r2SCAN (VASP, four layers) gives oxygen on a monolayer of Rh on Ru on Rh(111) a O adsorption energy at 1/4 ML of -1.97 eV and a O adsorption energy from 1/4 to 1/2 ML of -1.27 eV.